{"compound": "monoclinic hafnium oxide", "system": "Ta_i defect, spin-polarized, total moment 0 μB at charge state +5 and 1 μB at charge state +4", "method": "DFT-HSE06", "remark": "the same atoms are lower as another defect; an unsure charge correction; such energies were too low in their lab check", "vertical transition energy for radiative electron capture, initial charge state +5 [eV]": 2.56, "vertical absorption energy for exciting an electron from the defect at charge +4 to the conduction band [eV]": 4.44}
{"compound": "surface reaction COOH(ads) → CO(ads) + OH(ads) on Mo/N-terminated β-Mo2N(001)", "method": "harmonic transition-state theory on rev-vdW-DF2", "remark": "this method missed its lab check on barriers", "log₁₀ of the forward rate constant kf (s⁻¹) at 200 °C": 11.6, "log₁₀ of the forward rate constant kf (s⁻¹) at 300 °C": 11.9, "log₁₀ of the forward rate constant kf (s⁻¹) at 400 °C": 12.1, "log10 kb (s⁻¹ per site, unit coverages) at 300 °C": 5.1}
{"compound": "Ne/SiO2 (one atom on a pristine free-standing hexagonal bilayer)", "method": "HSE06-D3(BJ) on r²SCAN+rVV10 geometries", "remark": "r2SCAN+rVV10 missed its lab check on the few such cases measured", "energy of physisorption (negative if energetically favourable) [eV]": -0.036, "ΔE (in-pore well, vs. free gas) [eV]": -0.026}
{"compound": "H-passivated Ge(100)-2×1 surface made up of H–Ge–Ge–H dimers", "system": "band of the bend of GeH bonded to three Ge (6 modes per cell) at the reacting site after the step Ge-H* + Hf(NMe2)4 → Ge-Hf(NMe2)3* + HNMe2, simulation cell of 1.3 nm²", "method": "rev-vdW-DF2", "remark": "not checked against measurements; the product may have lower forms", "infrared intensity per cell for polarization perpendicular to the surface [km/mol]": 1.4}
{"compound": "CH2NCH2(ads) → CH2NCH(ads) + H(ads) on tetragonal MoSi2(110) (Mo/Si termination)", "method": "r²SCAN+rVV10//rev-vdW-DF2", "remark": "the same calculation in rev-vdW-DF2 missed its lab check", "energy barrier for the surface reaction from the adsorbed initial state [eV]": 0.64}
{"compound": "β-Si3N4(0001) with 6.0 NH2/nm² and 6.0 NH/nm²", "system": "band of the antisymmetric deformation of CH3 bonded to C (mixed with the umbrella of CH3 bonded to O; antisymmetric deformation of CH3 bonded to O; 5 modes per cell) at the reacting site after the step N-H* + Hf(MeCp)2Me(OMe) → N-Hf(MeCp)2(OMe)* + CH4, simulation cell of 1.5 nm²", "method": "r²SCAN+rVV10", "remark": "such values missed their lab check in r2SCAN+rVV10; the product may have lower forms", "intensity-weighted band center in the harmonic approximation [cm⁻¹]": 1475, "harmonic frequency with H replaced by D [cm⁻¹]": 1062}
{"compound": "amorphous In-Ga-Zn-O (In:Ga:Zn = 1:3:2)", "system": "O atom (bonded to 1 In and 2 Ga at 1.86 to 2.24 Å), defect-free, melt-quenched sample 7", "method": "LAK on r²SCAN geometries", "remark": "such values missed their lab check; a learned potential made the glass", "¹⁷O QCC (C_Q) [MHz]": 5.87}
{"compound": "bare α-Al2O3(0001)", "system": "Al atom (bonded to 2 C and Cl, and to 3 O of the surface) of intact adsorbed AlMe2Cl, coverage 0.73 per nm²", "method": "HSE06 ΔSCF on r²SCAN+rVV10 geometries", "remark": "its lab check passed, but had no case like this; its calibration, in a metal, may not carry over", "Al 2p3/2 binding energy (referenced to the vacuum level of the adsorbate-free surface, calibrated to one measured line) [eV]": 80.01}
{"compound": "the transition state of the gas-phase abstraction TaI5 + H → TaI4 + HI", "system": "doublet path", "method": "ωB97X-D3(BJ)", "absolute value of the imaginary frequency [cm⁻¹]": 328, "Σq_Hirshfeld (atoms of reactant 1) [e]": 0.00, "summed atomic spin populations Σρ_spin of the reactant 1 fragment": 0.23}
{"compound": "a shorted capacitor of polar (Pca21) Hf0.5Zr0.5O2 (111) between Ru(0001) electrodes", "system": "6 cation planes thick, ordered alloy, hcp Ru strained to fit the film, abrupt single-domain model, polarization counted from cubic fluorite, with 1/2 N added for each outermost cation at its top interface, at the bottom electrode", "method": "PBEsol with a finer k-mesh on r²SCAN+rVV10 geometries", "remark": "the same calculation in r2SCAN+rVV10 missed its lab check; includes any change in the interface's bonding", "electron barrier change ΔΦn upon polarization switching (away from the electrode minus toward it) [eV]": -0.14}
{"compound": "Si dangling bond (three Si back bonds) near the interface of HfO2/SiO2/Si(001)", "system": "0.6 Å into the Si from interface 4, the lower (001) face of Si against SiO2, total charge 0, reaction: Si• + H2O → Si-OH + H", "method": "DFT-HSE06", "remark": "one path at one site in one model; the released atom ends up bonded, not free; not checked against measurements", "barrier for the forward reaction [eV]": 1.21, "reverse barrier [eV]": 0.88, "reaction energy [eV]": 0.33}
{"compound": "gas-phase dissociative ionization e⁻ + SnMeF2 → SnMeF + F⁺ + 2 e⁻", "method": "B2GP-PLYP-D3(BJ)//ωB97X-D3(BJ)", "remark": "not checked against measurements", "minimum energy thermochemically required for the reaction at 0 K [eV]": 20.87}
{"compound": "gas-phase dissociation MoO2Et⁻ (rearranged) → MoO2⁻ + C2H5", "method": "ωB97M-V//ωB97X-D3(BJ)", "remark": "not checked against measurements", "0 K dissociation energy [eV]": 3.74}
{"compound": "pristine W(110)", "system": "ordered monolayer of the sulfonic acid C8H18O3S (R-SO3H → RSO3* + ½ H2, R = octyl), 4.72 molecules per square nanometre, with 1 in the computational cell", "method": "r²SCAN+rVV10 on rev-vdW-DF2 geometries", "remark": "not checked against measurements", "grafting energy per molecule from the vapour onto the ungrafted surface (favourable when negative) [eV]": -3.36, "work function of the surface without the monolayer [eV]": 5.02}
{"compound": "missing oxygen atom in amorphous In-Ga oxide with an In-to-Ga atomic ratio of 1:2", "system": "realization no. 6 of the 180-atom cell, electron chemical potential at the CBM, atomic reference ½O2", "method": "DD-PBE0", "remark": "a learned potential made the glass; not checked against measurements; corrected for the glass's own relaxation", "sum of the lowest formation energy and the long-range migration barrier, charge +2 [eV]": 5.07}
{"compound": "amorphous In-Ga-Zn oxide (In:Ga:Zn = 1:1:2)", "system": "O atom (bonded to 1 In, 1 Ga and 1 Zn; 2.81 Å from the defect) at an O vacancy (charge 0; the missing O was bonded to 1 In, 1 Ga and 2 Zn; nearest metals Zn at 1.8 Å, Ga at 2.1 Å, In at 2.5 Å, Zn at 2.6 Å and Zn at 2.9 Å)", "method": "LAK on r²SCAN geometries", "remark": "such values missed their lab check; a learned potential made the glass", "¹⁷O QCC (C_Q) [MHz]": 3.85}